With rev-vdW-DF2//r2SCAN+rVV10, we obtain for the reaction OH* + EtOH → OEt* + H2O (surface group's replacement) on α-cristobalite SiO₂(101) slab with 4.9 single Si–OH groups per square nanometer of surface (slab area 1.63 nm² per cell) (remark: not checked against measurements) an activation barrier (from the adsorbed state) of 1.40 eV, a transition-state energy (relative to the separated reactants) of 0.57 eV and a reverse barrier (from the adsorbed products) of 1.36 eV.